Simulation summary

We ran BEEF-vdW on monoclinic Ca₃Mg₂Ga₄(010) surface (space group C2/m) (d_slab = 9.0 Å) and found that its density of states within about 0.2 eV of the Fermi level is 0.573 states/eV per atom.
We ran DFT (LDA) on the (001) surface of Y2GeAs (space group Cmcm) (7.9 Å film) and found that its density of states within about 0.2 eV of the Fermi level is 0.524 states/eV per atom.
We ran DFT-PBEsol on the (100) surface of InGa3 (space group I4/mmm) (4.1 Å film) (remark: doubtful) and found that its density of states within about 0.2 eV of the Fermi level is 0.398 states/eV per atom.
We ran EV93 on the (100) surface of CaAuZn3 (space group I4mm) (6.1 Å film) (remark: doubtful) and found that its density of states within about 0.2 eV of the Fermi level is 0.454 states/eV per atom.
We ran vdW-DF3-opt1 on rhombohedral TaNb₂C₂ (space group R3̄m) and found that its density of states within about 0.2 eV of the Fermi level is 0.385 states/eV per atom.
We ran DFT-HSE06 on the (110) surface of LiNi2Si (space group Fm-3m) (7.7 Å film) and found that its density of states within about 0.2 eV of the Fermi level is 0.309 states/eV per atom.
We ran DFT (LDA) on a film, in (101̄0) orientation, of Hf₂ZnC (about 8 Å thick, orientation given in the ordered crystal's axes, with tin in place of the outermost zinc) (remark: doubtful) and found that its density of states within about 0.2 eV of the Fermi level is 0.542 states/eV per atom.
We ran DFT-HSE06 on tetragonal Pt₈Sn(001) surface (space group I4/mmm) (d_slab = 5.9 Å) and found that its density of states within about 0.2 eV of the Fermi level is 0.599 states/eV per atom.